First-principles data

RPBE//rev-vdW-DF2 predicts that the surface reaction CH₃N(CH₃)CH₂CHN(CH₃)CH₃(a) → CH₃N(CH₃)CHCH₂(a) + N(CH₃)₂(a) on NiSi(010) terminated by both Ni and Si atoms (cell with b < a < c) (remark: not checked against measurements) has a reaction energy with each species adsorbed separately of -1.02 eV. CCSD(T)//ωB97X-D3(BJ) predicts that the gas-phase dissociative ionization e⁻ + NiCpF → NiF + Cp⁺ + 2 e⁻ (remark: not checked against measurements) has a 0 K thermochemical limit for the reaction of 12.42 eV.